DFT results

Ti5Rh3 (#229)
functional: PBEsol
lowest optical phonon frequency at Γ (imaginary shown as negative): 124.2 cm-1
electron-phonon interaction constant lambda: 0.683
electron MFP at room temperature: 2.486 nm